Computed values

compound  symmetry  system  functional  remark  isotropic ¹⁷⁷Hf hyperfine coupling a [MHz]  axial ¹⁷⁷Hf hyperfine coupling b (A∥ = a + 2b) [MHz]
monoclinic hafnium oxide  P21/c  carbon on the oxygen site next to magnesium on the hafnium site, charge +1, spin 1/2, on the O site with 3 Hf at a mean 2.08 Å, about C1 symmetry, nucleus: Hf with 7 O at 2.01 to 2.27 Å and 1 C at 2.66 Å, 2.66 Å from the atom with the most spin  HSE  the isotropic part lacks core polarization  22.5  1.19